DFT results

L12 Pt3Ag in #221, Ga on the Pt site (GaPt), with 3.7% gallium by OFR2 -> DOS near EF (about ±0.4 eV) 0.809 states/eV per atom